Calculated properties

HSE06 run on monoclinic HfO2 [P21/c], In on Hf's site next to N on O's site, charge -1, spin 1/2, on the O site with 3 Hf at a mean 2.08 Å, about C1 symmetry, nucleus: O with 4 Hf at 2.13 to 2.25 Å, 2.94 Å from the atom with the most spin (remark: this charge is never the stable one) finished: principal ¹⁷O hyperfine value (smallest in size) = -3.38 MHz, principal ¹⁷O hyperfine value (middle in size) = -3.43 MHz, principal ¹⁷O hyperfine value (largest in size) = -10.9 MHz, core-polarization part of the isotropic ¹⁷O hyperfine coupling = 1.78 MHz
HSE06 run on m-ZrO2, Ti–F defect pair (TiZr–FO), charge -1, spin 1, on the O site with 3 Zr at a mean 2.09 Å, about C1 symmetry, nucleus: O with 3 Zr at 2.12 to 2.18 Å and 1 Ti at 2.27 Å, 2.27 Å from the atom with the most spin finished: principal ¹⁷O hyperfine value (smallest in size) = -0.54 MHz, principal ¹⁷O hyperfine value (middle in size) = 0.75 MHz, principal ¹⁷O hyperfine value (largest in size) = 2.94 MHz, core-polarization part of the isotropic ¹⁷O hyperfine coupling = 0.49 MHz
HSE06 run on α-Al2O3, Ga–C defect pair (GaAl–CAl), charge +3, spin 1, about C1 symmetry, nucleus: O with 3 Al at 1.84 to 2.03 Å, 2.81 Å from the atom with the most spin finished: principal ¹⁷O hyperfine value (smallest in size) = 31.0 MHz, principal ¹⁷O hyperfine value (middle in size) = 31.5 MHz, principal ¹⁷O hyperfine value (largest in size) = -138 MHz, core-polarization part of the isotropic ¹⁷O hyperfine coupling = 47.3 MHz
HSE06 run on β-Ga2O3, Os atom occupying a Ga lattice site (OsGa), charge +1, spin 1, on the Ga site with 6 O at a mean 2.00 Å, about Cs symmetry, nucleus: O with 2 Ga at 1.88 Å and 1 Os at 1.96 Å, 1.96 Å from the atom with the most spin finished: principal ¹⁷O hyperfine value (smallest in size) = -1.18 MHz, principal ¹⁷O hyperfine value (middle in size) = 6.96 MHz, principal ¹⁷O hyperfine value (largest in size) = -15.9 MHz, core-polarization part of the isotropic ¹⁷O hyperfine coupling = 7.32 MHz
HSE06 run on anatase TiO2, vanadium atom occupying a Ti lattice site, charge 0, spin 1/2, about Cs symmetry, nucleus: O with 2 Ti at 1.91 to 1.97 Å and 1 V at 1.95 Å, 1.95 Å from the atom with the most spin, mean of 2 alike finished: principal ¹⁷O hyperfine value (smallest in size) = 5.03 MHz, principal ¹⁷O hyperfine value (middle in size) = -5.14 MHz, principal ¹⁷O hyperfine value (largest in size) = 6.61 MHz, core-polarization part of the isotropic ¹⁷O hyperfine coupling = 0.88 MHz
HSE06 run on HfZrO4 [Pc], Sc on Hf's site next to Y on Zr's site, polar orthorhombic phase, Hf and Zr in alternate (001) planes, charge -1, spin 1/2, about C1 symmetry, nucleus: O with 2 Hf at 2.04 to 2.24 Å and 1 Zr at 2.18 Å, 2.45 Å from the atom with the most spin (remark: this charge is never the stable one) finished: principal ¹⁷O hyperfine value (smallest in size) = -1.14 MHz, principal ¹⁷O hyperfine value (middle in size) = -1.61 MHz, principal ¹⁷O hyperfine value (largest in size) = -79.7 MHz, core-polarization part of the isotropic ¹⁷O hyperfine coupling = 22.3 MHz
HSE06 run on hexagonal La2O3, Co atom occupying a La lattice site (CoLa), charge -2, spin 1, about C1 symmetry, nucleus: O with 1 Co at 2.29 Å and 5 La at 2.54 to 2.84 Å, 2.29 Å from the atom with the most spin finished: principal ¹⁷O hyperfine value (smallest in size) = -9.03 MHz, principal ¹⁷O hyperfine value (middle in size) = -9.42 MHz, principal ¹⁷O hyperfine value (largest in size) = -18.6 MHz, core-polarization part of the isotropic ¹⁷O hyperfine coupling = 2.11 MHz
HSE06 run on alpha-quartz GeO2 [P3121, no. 152], F–Al defect pair (FO–AlGe), charge +1, spin 1/2, about C1 symmetry, nucleus: O with 1 Al at 1.68 Å and 1 Ge at 1.73 Å, 2.77 Å from the atom with the most spin (remark: HSE06, which gave the structure, may spread the hole too far) finished: principal ¹⁷O hyperfine value (smallest in size) = 7.33 MHz, principal ¹⁷O hyperfine value (middle in size) = 7.45 MHz, principal ¹⁷O hyperfine value (largest in size) = -24.8 MHz, core-polarization part of the isotropic ¹⁷O hyperfine coupling = 9.00 MHz
HSE06 run on rock-salt MgO, Ti–Ga defect pair (TiMg–GaMg), charge -1, spin 1, about C2v symmetry, nucleus: O with 4 Mg at 1.90 to 2.11 Å and 1 Ti at 2.16 Å, 2.16 Å from the atom with the most spin, mean of 2 alike finished: principal ¹⁷O hyperfine value (smallest in size) = 2.54 MHz, principal ¹⁷O hyperfine value (middle in size) = -3.81 MHz, principal ¹⁷O hyperfine value (largest in size) = 4.04 MHz, core-polarization part of the isotropic ¹⁷O hyperfine coupling = 1.48 MHz
HSE06 run on ZrSiO4 [I41/amd], F on O's site, charge 0, spin 1/2, about Cs symmetry, nucleus: O with 1 Si at 1.62 Å and 2 Zr at 2.12 to 2.19 Å, 2.12 Å from the atom with the most spin (remark: this charge is never the stable one) finished: principal ¹⁷O hyperfine value (smallest in size) = 1.37 MHz, principal ¹⁷O hyperfine value (middle in size) = 5.60 MHz, principal ¹⁷O hyperfine value (largest in size) = 7.09 MHz, core-polarization part of the isotropic ¹⁷O hyperfine coupling = 0.34 MHz